Calculated properties

ordered Ga0.25Al0.75P0.75Sb0.25 (Amm2) by BEEF-vdW => lowest zone-center optical phonon frequency (negative if imaginary) 66.46 1/cm
lanthanum disulphide (LaS2) (P21/c), using the LaSe2 cell parameters by DFT-PBEsol => computed band-gap energy 0.6 eV